First-principles data

r2SCAN+rVV10 gives Cs2PbHgI6 in No. 87 a density of 5.35 g/cm³, an energy above competing phases of 41 meV/atom and a cohesive energy of 2.44 eV/atom.
r²SCAN predicts that Os5Ir4C in No. 187 has a density of 21.64 g/cm³, a cohesive energy of 7.51 eV/atom and a states at Fermi level of 0.729 per eV per atom.
r²SCAN predicts that Li3MgPd2Ge2 in No. 115 has a density of 5.83 g/cm³, an energy above competing phases of 4 meV/atom, a cohesive energy of 3.34 eV/atom and a states at Fermi level of 0.32 per eV per atom.
r²SCAN gives NaIr(HF2)2F2 in No. 12 a density of 4.41 g/cm³, an energy above competing phases of 95 meV/atom and a cohesive energy of 3.65 eV/atom.
optB86b-vdW gives MgInBr3 in No. 148 a density of 3.96 g/cm³ and an energy above competing phases of 59 meV/atom.
r²SCAN gives LiBe2(BO3)F2 in No. 37 a density of 1.76 g/cm³, an energy above competing phases of 36 meV/atom and a cohesive energy of 5.86 eV/atom.
r2SCAN+rVV10 gives LaLuCuSbTe2 in No. 63 a density of 7.63 g/cm³, a cohesive energy of 4.68 eV/atom and a states at Fermi level of 0.043 per eV per atom.
r2SCAN+rVV10 predicts that Pr2Pt2Te in No. 166 has a density of 9.78 g/cm³, an energy above competing phases of 30 meV/atom and a states at Fermi level of 0.03 per eV per atom.